First-principles data

compound & system & method & remark & result \\
\hline
the aqueous equilibrium [In(H2O)6]³⁺ + C6H6NO6³⁻ ⇌ [In(C6H6NO6)(H2O)3] + 3 H2O & ligand, in any protonation state: nitrilotriacetate & PBE0-D3(BJ)/SMD//B3LYP-D4 with no outer waters & the same calculation in ωB97M-V/SMD missed its lab check; the method's mean absolute error on like measurements is 8.8 log units & log10 of the complex formation constant at 25 °C 43.6 \\
complex formation equilibrium NH$_{3}$ + [Co(NH$_{3}$)$_{4}$(H$_{2}$O)$_{2}$]²⁺ ⇌ [Co(NH$_{3}$)$_{5}$(H$_{2}$O)]²⁺ + H$_{2}$O in aqueous medium & - & PBE0-D3(BJ)/SMD//B3LYP-D4 with no outer waters & the same calculation in ωB97M-V/SMD missed its lab check; the method's mean absolute error on like measurements is 8.8 log units & log10 of the complex formation constant at 25 °C 3.4 \\
reaction [SnCl$_{5}$(H$_{2}$O)]⁻ + Cl⁻ ⇌ [SnCl$_{6}$]²⁻ + H$_{2}$O in aqueous solution & - & ωB97M-V/C-PCM//B3LYP-D4 with no outer waters & the same calculation in ωB97M-V/SMD missed its lab check & log10 of the complex formation constant at 25 °C 4.1 \\
aqueous-phase ligand substitution [Sn(H$_{2}$O)$_{5}$]²⁺ + Cl⁻ → [SnCl(H$_{2}$O)$_{3}$]⁺ + 2 H$_{2}$O & - & LC-ωPBE-D3(BJ)/SMD//B3LYP-D4 with no outer waters & the same calculation in ωB97M-V/SMD missed its lab check; the method's mean absolute error on like measurements is 8.8 log units & log10 of the complex formation constant at 25 °C 14.4 \\
ligand exchange [Zn(H$_{2}$O)$_{6}$]²⁺ + C$_{2}$H$_{3}$O$_{3}$⁻ ⇄ [Zn(C$_{2}$H$_{3}$O$_{3}$)(H$_{2}$O)$_{4}$]⁺ + 2 H$_{2}$O in aqueous medium & ligand, in any protonation state: glycolate & ωB97M-V/C-PCM//B3LYP-D4 with no outer waters & the same calculation in ωB97M-V/SMD missed its lab check & log10 of the complex formation constant at 25 °C 7.7 \\
aqueous equilibrium [Fe(CN)5(H2O)]³⁻ + CN⁻ ⇌ [Fe(CN)6]⁴⁻ + H2O & ligand, in any protonation state: cyanide & LC-ωPBE-D3(BJ)/SMD//B3LYP-D4 with no outer waters & the same calculation in ωB97M-V/SMD missed its lab check; the method's mean absolute error on like measurements is 8.8 log units; a species may have a lower form & log10 of the complex formation constant at 25 °C 12.9 \\
reaction of [Cu(H$_{2}$O)$_{4}$]⁺ with C$_{3}$H$_{6}$NO$_{3}$⁻ in water yielding dissolved [Cu(C$_{3}$H$_{6}$NO$_{3}$)(H$_{2}$O)$_{2}$] plus 2 H$_{2}$O & ligand, in any protonation state: L-serinate & ωB97M-V/SMD//B3LYP-D4 with 12 explicit outer waters & this method missed its lab check; the method's mean absolute error on like measurements is 1.8 log units & log10 of the complex formation constant at 25 °C 5.9; ΔG° of reaction at 25 °C -33.9 kJ/mol \\
reaction [Sn(H$_{2}$O)$_{5}$]²⁺ + C$_{2}$H$_{8}$N$_{2}$ ⇌ [Sn(C$_{2}$H$_{8}$N$_{2}$)(H$_{2}$O)$_{2}$]²⁺ + 3 H$_{2}$O in aqueous solution & ligand, in any protonation state: ethylenediamine & PBE0-D3(BJ)/SMD//B3LYP-D4 with no outer waters & the same calculation in ωB97M-V/SMD missed its lab check; the method's mean absolute error on like measurements is 8.8 log units & log10 of the complex formation constant at 25 °C 16.5 \\
[Cu(H$_{2}$O)$_{4}$]⁺(aq) + C$_{3}$H$_{3}$NS(aq) ⇌ [Cu(C$_{3}$H$_{3}$NS)(H$_{2}$O)$_{3}$]⁺(aq) + H$_{2}$O & ligand, in any protonation state: thiazole & PBE0-D3(BJ)/SMD//B3LYP-D4 with 12 explicit outer waters & the same calculation in ωB97M-V/SMD missed its lab check; the method's mean absolute error on like measurements is 2.2 log units & log10 of the complex formation constant at 25 °C 5.3 \\
formation of [Co(CH$_{3}$O$_{3}$S)(H$_{2}$O)$_{5}$]⁺ from [Co(H$_{2}$O)$_{6}$]²⁺ and CH$_{3}$O$_{3}$S⁻ with release of H$_{2}$O in aqueous solution & ligand, in any protonation state: methanesulfonate & ωB97M-V/SMD//B3LYP-D4 with no outer waters & this method missed its lab check; the method's mean absolute error on like measurements is 8.1 log units & log10 of the complex formation constant at 25 °C 2.4; ΔG° of reaction at 25 °C -13.9 kJ/mol \\
displacement of 3 H$_{2}$O from aqueous [In(H$_{2}$O)$_{6}$]³⁺ by one C$_{6}$H$_{15}$NO$_{3}$ to form [In(C$_{6}$H$_{15}$NO$_{3}$)(H$_{2}$O)$_{3}$]³⁺ & ligand, in any protonation state: triethanolamine & PBE0-D3(BJ)/SMD//B3LYP-D4 with no outer waters & the same calculation in ωB97M-V/SMD missed its lab check; the method's mean absolute error on like measurements is 8.8 log units & log10 of the complex formation constant at 25 °C 13.3 \\
displacement of 2 H$_{2}$O from aqueous [Ga(H$_{2}$O)$_{6}$]³⁺ by one C$_{2}$H$_{8}$N$_{2}$ to form [Ga(C$_{2}$H$_{8}$N$_{2}$)(H$_{2}$O)$_{4}$]³⁺ & ligand, in any protonation state: ethylenediamine & ωB97M-V/SMD//B3LYP-D4 with no outer waters & this method missed its lab check; the method's mean absolute error on like measurements is 8.1 log units & log10 of the complex formation constant at 25 °C 17.9; ΔG° of reaction at 25 °C -102.4 kJ/mol \\